Computed values

We ran ωB97M-V//ωB97X-D3(BJ) on ion-pair production in the gas phase (e + GeH(GeH3) → GeH⁺ + GeH3⁻ + e) (remark: not checked against measurements) and found that its thermodynamic energy threshold E_thr at 0 K is 8.32 eV.
When the gas-phase dissociative electron attachment e⁻ + PH2(iPr) → PH2 + iPr⁻ is calculated with PBE0-D3(BJ)//ωB97X-D3(BJ) (remark: not checked against measurements), the thermodynamic energy threshold E_thr at 0 K is 3.11 eV.